1. α-cristobalite SiO2(101) with a single-silanol density of 4.9 nm⁻², band of the bend of OH bonded to Si (mixed with the Si-O stretch of OH bonded to Si; motion of the slab's own bonds; 2 modes per cell) at the reacting site before the step O-H* + SiMe3(NC4H8) → O-SiMe2(NC4H8)* + CH4, 1.6 nm² cell: rev-vdW-DF2 (remark: not checked against measurements) infrared intensity (per cell, field normal to the surface) 27 km/mol
2. amorphous InGaZnO4 surface carrying 6.9 × 10¹⁴ OH/cm², band of the bend of OH bonded to Ga and In (mixed with the Ga-O stretch of OH bonded to Ga and In; the lower in wavenumber of 2 such; one mode per cell) at the reacting site after the step O-MoO2Cl* + H2O → O-MoO2(OH)* + HCl (earlier: MoO2Cl2 binds at O-H and loses Cl as HCl), 1.2 nm² cell: r2SCAN+rVV10 (remark: not checked against measurements; one small patch, and a learned potential made the glass; the product may have lower forms) infrared intensity (per cell, field normal to the surface) 0.0 km/mol
3. bare molybdenum (110) substrate, band of the rock of CH3 bonded to C (mixed with the wag of CH2 bonded to C and Zn; the 4th highest in wavenumber of 5 such; 2 modes per cell) at the reacting site after the step ZnEt2 → ZnEt* + Et*, 1.1 nm² cell: r2SCAN+rVV10 (remark: not checked against measurements; the product may have lower forms) infrared intensity (per cell, field normal to the surface) 0.6 km/mol
4. hydroxylated monoclinic ZrO2(001), with 7.5 bridging OH per nm², band of the O-H stretch of hydrogen-bonded OH bonded to two Zr (one mode per cell) at the reacting site after the step O-H* + HfCl4 → O-HfCl3* + HCl, 1.1 nm² cell: PBEsol (remark: not checked against measurements; the product may have lower forms; rough, from few k-points) infrared intensity (per cell, summed over both in-plane directions) 2600 km/mol
5. otherwise H-saturated Si(110) surface, band of the bend of SiH bonded to three Si (4 modes per cell) at the reacting site after the step AsH3(g) → AsH2* + H* (at two bonded surface atoms (bare Ge and bare Ge)), 1.3 nm² cell: PBEsol (remark: not checked against measurements; the product may have lower forms) infrared intensity (per cell, field normal to the surface) 1.3 km/mol
6. bare iridium (111) substrate, band of the bend of CH bonded to two C, Ir and Pt (mixed with the bend of CH bonded to two C and Pt; twist of CH2 bonded to C and Ir; the 2nd highest in wavenumber of 5 such; one mode per cell) at the reacting site after the step Pt(MeCp)Me3 → C9H15Pt* + H* (Pt(MeCp)Me3 dissociates at a C-H bond of the ring's methyl), 1.0 nm² cell: rev-vdW-DF2 (remark: not checked against measurements; the product may have lower forms) infrared intensity (per cell, field normal to the surface) 0.0 km/mol
7. (-111) facet of monoclinic HfO2 hydroxylated to 2.3 terminal and 2.3 bridging OH sites per nm², band of the bend of OH bonded to two Hf (the 4th highest in wavenumber of 4 such; one mode per cell) at the reacting site after the step O-H* + Si(nPr)Cl3 → O-Si(nPr)Cl2* + HCl, 1.3 nm² cell: PBEsol (remark: not checked against measurements; the product may have lower forms) infrared intensity (per cell, field normal to the surface) 3.8 km/mol
8. (0001)-oriented β-Si3N4 with 6.0 NH2 and 6.0 NH surface species per nm², band of the antisymmetric Si-N stretch of NH bonded to two Si (mixed with the rock of NH2 bonded to Si; one mode per cell) at the reacting site after the step N-H* + Hf(NEtMe)4 → N-Hf(NEtMe)3* + HNEtMe, 1.5 nm² cell: r2SCAN+rVV10 (remark: not checked against measurements; the product may have lower forms) infrared intensity (per cell, field normal to the surface) 1.3 km/mol
9. 4H-SiC(0001) passivated with one OH group per surface silicon, band of the O-H stretch of hydrogen-bonded OH bonded to Si (the 3rd highest in wavenumber of 3 such; one mode per cell) at the reacting site after the step O-H* + HfCl4 → O-HfCl3* + HCl, 1.0 nm² cell: rev-vdW-DF2 (remark: not checked against measurements; an idealized termination; the product may have lower forms) infrared intensity (per cell, field normal to the surface) 200 km/mol
10. adsorbate-free Ge(001)-(2x1), band of the rock of AsH2 bonded to Ge (one mode per cell) at the reacting site after the step AsH3(g) → AsH2* + H* (at the two atoms of one dimer (bare Ge and bare Ge)), 2.6 nm² cell: PBEsol (remark: not checked against measurements; the product may have lower forms) infrared intensity (per cell, field normal to the surface) 2.0 km/mol